DFT results

Compound, Space group, Case, Method, Curie temperature from the magnetic force theorem [K]
FePdCu, "Imm2, No. 44", transition: Curie, "PBE force theorem, Monte Carlo", 939
MnFe₂N, "I4/mmm, No. 139", transition: Curie, "PBE force theorem, Monte Carlo", 1275
MnAgAu, "Pnma, No. 62", transition: Curie, "PBE force theorem, Monte Carlo", 698
SrMn₄Bi₅, "P6̄m2, No. 187", transition: Curie, "PBE force theorem, Monte Carlo", 504
Y₂Co₁₅Al₂, "R3̄m, No. 166", transition: Curie, "PBE force theorem, Monte Carlo", 857
MnFeCo₃, "R3m, No. 160", transition: Curie, "PBE force theorem, Monte Carlo", 1378
Y₂Co₁₅Zn₂, "R3̄m, No. 166", transition: Curie, "PBE force theorem, Monte Carlo", 953